Computed values

Compound & System & Theory & Remark & Reaction energy (from the free gas and the empty glass, negative if favourable) [eV] \\
\hline
borophosphosilicate glass (BPSG) with 3 B and 2 P atoms per 14 Si atoms (Si$_{28}$B$_6$P$_4$O$_{75}$ cell) & reaction P-O + H2 → P-H + H-O of one molecule with one P-O bond, 3-bond average, typical sites & rev-vdW-DF2 on r²SCAN+rVV10 geometries & the same calculation in r2SCAN+rVV10 missed its lab check on reaction energies; the glass is a bond-switching model & 0.37 \\